Crystal; Method; Remark; Energy of the substitutional Cl above the most stable state of Cl there [eV]; Energy of the pair of substitutional Cl and a vacancy on Rh sites above the most stable state of Cl there [eV]; Energy of the Cl interstitial or interstitialcy above the most stable state of Cl there [eV]
Cl diffusion in fcc Rh along the Σ3 (111) symmetric tilt grain boundary with tilt axis [1-10]; PBEsol; the same calculation in r2SCAN missed its lab check; 0.00; 0.55; 2.46